Calculated properties

Calculations on the Ag interstitial (Ag_i) in baddeleyite-type HfO2 (total spin moment of 1 μB in the +2 charge state and 0 μB in the +1 charge state) with HSE06 (remark: one vibration describes it poorly; such values missed their lab check) yield a Huang–Rhys factor in charge state +2, starting from the geometry of charge state +1 of 86, a ħΩ (charge +2, +2/+1 configuration coordinate) of 13 meV, a Huang–Rhys factor in charge state +1, starting from the geometry of charge state +2 of 82, a ħΩ (charge +1, +2/+1 configuration coordinate) of 15 meV and a photoluminescence linewidth at 0 K for recombination of a conduction-band electron with the defect in charge state +2 of 0.40 eV.